Calculated properties

Calculations on monoclinic alumina [Cm, #8] with r2SCAN yield a shear modulus of 89 GPa and a Young's modulus of 221 GPa. In the lab, Al2O3 (phase not stated) shows a Young's modulus of 380 GPa (fiber). In the lab, Al2O3 (α (corundum), R-3c) shows a shear modulus of 162 GPa (ceramic, 99.9% pure). With r2SCAN+U, we obtain for BaMn3O4 [Pmmm] a calculated band gap of 1.3 eV. Calculations on AcFeO3 [Imma] with HSE06 yield a calculated least direct gap of 3.75 eV. Calculations on Zr6NbN8 [Cm] with anisotropic Eliashberg theory in r2SCAN yield a superconducting temperature by anisotropic Eliashberg theory in r2SCAN of 4.4 K. Calculations on matlockite-type neodymium oxychloride with r2SCAN+rVV10 (remark: 4f moments left out) yield a magnetic moment of 0.0 μB/atom. With r2SCAN+rVV10, we obtain for rhombohedral BaSrBiI [R3m, #160] a formation energy of -1.5 eV/atom. Calculations on WON [P21/c] with r2SCAN yield a bulk modulus of 251 GPa. With r2SCAN, we obtain for monoclinic SnSb₄As₃ [Pm, #6] a volume of 28 Å³/atom. Calculations on a tetragonal Mg₂RhPdIn₂(111) slab [P-4m2, #115] with r2SCAN yield a surface energy of 1.2 J/m2. With r2SCAN, we obtain for cubic ScZrFe₄ [F-43m, #216] a formation energy of -0.2 eV/atom. With r2SCAN, we obtain for AcMgAl3 [I-4m2] a volume of 24 Å³/atom. With r2SCAN, we obtain for h-BN-type magnesium oxide (temperature: 300) a lattice thermal conductivity in its best direction at 300 K by the Boltzmann equation in r2SCAN of 128.02 W/(m K), a mean lattice thermal conductivity with one isotope of each element at 300 K by the Boltzmann equation in r2SCAN of 88.31 W/(m K), a share of the heat-carrying phonons' scattering that is by four-phonon collisions at 300 K by the Boltzmann equation in r2SCAN of 5.0 %, a free path beyond which half of the heat is carried at 300 K by the Boltzmann equation in r2SCAN of 84.3 nm, a lattice thermal conductivity along a at 300 K by the Boltzmann equation in r2SCAN of 58.48 W/(m K) and a lattice thermal conductivity along b at 300 K by the Boltzmann equation in r2SCAN of 58.48 W/(m K). Measurements on MgO (magnesia, Fm-3m) find a thermal conductivity of 37 W/(m K) (298 K). With r2SCAN, we obtain for triclinic CuZn₃InS₅ [P1, #1] a density of 4.39 g/cm³, an energy above competing phases of 11 meV/atom and a cohesive energy of 3.38 eV/atom. Calculations on orthorhombic SrCu₂O₃ [Cmmm, #65] with r2SCAN+U, with HSE06's ε∞ yield a static dielectric constant of 10. Calculations on a trigonal tin ditelluride(01-13) slab [P-3m1, #164] with r2SCAN+rVV10 yield a work function of 5.0 eV. With Meep, on r2SCAN, we obtain for CuTaSe2 [P63mc] a wire-grid extinction ratio at 365 nm of 26.7 dB and a wire-grid transmittance at 365 nm of 66 %.